DFT results

- Sc4AlInN6 (C2): PBE formation energy -1.32 eV/atom
- Cu2ZnSiSe4 (I-4), neutral Zn-on-Cu antisite (site 2 of 2), 32-atom cell, from the pure elements: PBE (remark: doubtful: it includes the strain energy of another functional's geometry) formation enthalpy 0.77 eV
- elemental ruthenium, (111) thin film, ~13 Å thick, outermost Ru replaced by Pd: PBEsol density of states within about 0.2 eV of the Fermi energy 1.198 states/eV per atom
- GeBiSbTe4 (R3m): rev-vdW-DF2 calculated electronic band gap 0.32 eV; vs expt.: GeBiSbTe4 (trigonal, R-3m): band gap 0.2 eV